First-principles data

crystal	symmetry	method	result
LiAg3Cl6	Cmmm	r²SCAN	interband imaginary permittivity ε″ at 3 eV 0.81; interband imaginary permittivity ε″ at 5 eV 1.4
Sr2OIF	Cmme, orthorhombic	r²SCAN+rVV10	principal component of the electric field gradient at the strontium site 9.15 ×10²¹ V/m²; Sr-site field-gradient asymmetry parameter 0.08; magnitude of the Sr quadrupole coupling constant 67.5 MHz; highest zero-field quadrupole resonance frequency of the Sr nuclei 11.2 MHz; principal component of the electric field gradient at the oxygen site 1.63 ×10²¹ V/m²; O-site field-gradient asymmetry parameter 0.70
manganese nickel antimonide (MnNi9Sb2)	P4/mmm, tetragonal	r²SCAN	stiffness coefficient c11 279 GPa; stiffness coefficient c12 135 GPa; stiffness coefficient c13 142 GPa; stiffness coefficient c33 250 GPa; stiffness coefficient c44 100 GPa; stiffness coefficient c66 99.9 GPa
cesium cadmium arsenide (CsCd4As3)	R-3m, rhombohedral	r²SCAN+rVV10	optical reflectivity R at 450 nm 41 %; optical reflectivity R at 550 nm 32 %; optical reflectivity R at 633 nm 33 %; optical reflectivity R at 650 nm 34 %
potassium thallium copper chloride (K2TlCuCl4)	Cmcm, orthorhombic	r²SCAN+rVV10	calculated energy band gap 2.52 eV
Ca3Ag2Zn9	Immm	r²SCAN	average QTAIM atomic volume of Ca 14.0 Å^3; average QTAIM atomic volume of Ag 22.2 Å^3; average QTAIM atomic volume of Zn 19.2 Å^3
UTl2O2Cl4	C2/m, monoclinic	r²SCAN+rVV10	formation energy -2.04 eV per atom
lanthanum manganese iron oxide (La2MnFeO6)	C2/m, monoclinic	r²SCAN+U	energy separation to the next valence band of the same spin 1.16 eV